First-principles data

P4SeS [P-1]
functional: LDA
volume per atom: 19.1 Å^3/atom

Y2Sb [P4/nmm]
functional: HSE06
wavenumber of the lowest-lying optical phonon at the Brillouin zone centre (negative if imaginary): 80.53 cm^-1

YGaV2O8 [I-4]
functional: PBEsol
hole conductivity effective mass (directional harmonic mean): 1.740 m0

AlB3P2As2 [Cmm2]
functional: r2SCAN
remark: without LO-TO splitting
highest-frequency Γ mode without LO–TO splitting: 676 cm^-1

CuZnInSe3 [Cm]
functional: LDA
compression modulus: 69 GPa

HgZn2S2Se [Imm2]
functional: r2SCAN
volume per atom: 22.5 Å^3/atom

In3Al2NP4 [R3m]
functional: PET-OMAD-S (machine-learned potential)
stiffness matrix element C44: 26.54 GPa
Poisson's ratio (Voigt–Reuss–Hill average): 0.314
empirically predicted hardness H_V: 5.060 GPa
polycrystalline P-wave velocity: 5.417 km s⁻¹
speed of sound (shear waves, polycrystal): 2.823 km s⁻¹
Debye temperature from elastic constants: 339.9 K

Li6PO5F [F-43m]
functional: r²SCAN+D4
calculated bandgap: 6.18 eV

Ti3CN2 [I4/mmm]
functional: PET-OMAD-S (machine-learned potential)
volume per atom: 9.5 Å^3/atom

KRhF6 [R-3]
functional: r2SCAN
largest on-site spin moment: 1.115 Bohr magnetons

rutile SnO2, (100) plane strained biaxially by -3.6%
functional: PET-OMat-S+D3(BJ) (machine-learned potential)
E_strain: 26.36 meV/atom
average in-plane stress (tensile positive): -9.197 GPa

TiPTe [Immm]
functional: HSE06
enthalpy of formation: -0.83 eV per atom